First-principles data

As measured, PdTe (kotulskite, P63/mmc) has a formation enthalpy of -37.7 kJ/mol, or -0.195 eV/atom (298.15 K). At the DFT-LDA level, PdTe [P63mc] shows an energy of formation of -0.11 eV/atom.

At the DFT (PBEsol) level, Al2B6N5P3 [P3m1] shows an energy of formation of -0.59 eV/atom.

According to HSE06 hybrid DFT, HfPdPb [F-43m] has an energy of formation of -0.63 eV/atom.

At the r²SCAN+rVV10 level, C3H5AuClN [P21/m] (remark: doubtful: it includes the strain energy of another functional's geometry) shows an energy of formation of -0.14 eV/atom.

At the DFT (PBEsol) level, ZrPd3Ge2Si2 [Pm] shows an energy of formation of -0.49 eV/atom.

According to HSE06 hybrid DFT, La2AgPb [Fm-3m] has an energy of formation of -0.56 eV/atom.

According to AM05, Ge3Si2C [P3m1] (remark: doubtful: it includes the strain energy of another functional's geometry) has an energy of formation of 0.42 eV/atom.

At the r²SCAN+SOC level, CdWN2 [P63/mmc] shows an energy of formation of -0.16 eV/atom.